## FePdSbO6 (P-31c)
r²SCAN+U results
distance to the next valence band of its spin: 0.06 eV

## LaNpF6 (Imm2)
r2SCAN results
distance to the next valence band of its spin: 0.00 eV

## Pb2CuPuO8 (C2/m)
r2SCAN results
distance to the next valence band of its spin: 0.08 eV

## LiLaNp2O8 (Cmmm)
r2SCAN results
distance to the next valence band of its spin: 0.51 eV

## Li3Co3MnO8 (C2/m)
r²SCAN+U results
distance to the next valence band of its spin: 0.00 eV

## NaTlMnBr6 (P312)
r²SCAN+U+rVV10 results
distance to the next valence band of its spin: 0.07 eV

## LiAgMnCl4 (Imma)
r²SCAN+U results
distance to the next valence band of its spin: 0.08 eV

## marcasite-type NiSe2 (Pnnm)
r2SCAN results
distance to the next valence band of its spin: 0.00 eV

## La2Fe2S5 (Cmc2_1)
r2SCAN results
distance to the next valence band of its spin: 0.42 eV

## Ag2HgTcF8 (P2/m)
r2SCAN results
distance to the next valence band of its spin: 0.11 eV

## AgHf(BO3)2 (C2/c)
r2SCAN results
distance to the next valence band of its spin: 0.00 eV

## usovite-type Ba2CaCuCr2F14
r²SCAN+U results
distance to the next valence band of its spin: 0.00 eV
distance to the valence top of the other spin: 0.97 eV

## Rb2ZnCoF6 (Fm-3m)
r²SCAN+U results
distance to the next valence band of its spin: 0.00 eV

## Rb2TcCl4F2 (C2/m)
r²SCAN+rVV10 results
distance to the next valence band of its spin: 0.02 eV

## Na2ZnMnO4 (P2/m)
r²SCAN+U results
distance to the next valence band of its spin: 0.12 eV

## Ce2O(CN2)2 (C2/c)
r2SCAN results
distance to the next valence band of its spin: 0.00 eV
distance to the valence top of the other spin: 2.31 eV

## Tl2TaCl6 (C2/m)
r²SCAN+rVV10 results
distance to the next valence band of its spin: 2.82 eV

## FeBO3 (P6_3/mmc)
r²SCAN+U results
distance to the next valence band of its spin: 0.12 eV

## Ba2Ir3O8 (C2/m)
r2SCAN results
distance to the next valence band of its spin: 0.04 eV

## NaYMnWO6 (P21)
r²SCAN+U results
distance to the next valence band of its spin: 0.00 eV

## LiSr3TcO6 (R-3c)
r2SCAN results
distance to the next valence band of its spin: 0.03 eV

## Cs3PbMn2Cl9 (P-3m1)
r²SCAN+U+rVV10 results
distance to the next valence band of its spin: 0.56 eV

## Lu2MnTiO6 (P2_1/c)
r²SCAN+U results
distance to the next valence band of its spin: 0.00 eV

## TlMgPuO6 (P4_2nm)
r2SCAN results
distance to the next valence band of its spin: 0.00 eV

## HgPaCl4 (Imma)
r²SCAN+rVV10 results
distance to the next valence band of its spin: 0.00 eV
distance to the valence top of the other spin: 0.43 eV

## LaCe(AsO4)2 (I-4m2)
r²SCAN+U results
distance to the next valence band of its spin: 2.87 eV
distance to the valence top of the other spin: 2.89 eV

## C10H12Cl2CuN4O2 (P-1)
r²SCAN+rVV10 results
distance to the next valence band of its spin: 0.03 eV

## RbEuPS4 (P21/m)
r²SCAN+rVV10 results
distance to the next valence band of its spin: 0.00 eV
distance to the valence top of the other spin: 2.45 eV

## NpPO4 (P2_1/c)
r2SCAN results
distance to the next valence band of its spin: 0.00 eV

## Rb2NiO2 (I4/mmm)
r²SCAN+U results
distance to the next valence band of its spin: 0.00 eV

## Eu2SiS4 (P2_1)
r2SCAN results
distance to the next valence band of its spin: 0.00 eV
distance to the valence top of the other spin: 2.58 eV

## RbLi2PuI6 (R3)
r²SCAN+rVV10 results
distance to the next valence band of its spin: 0.11 eV
distance to the valence top of the other spin: 0.76 eV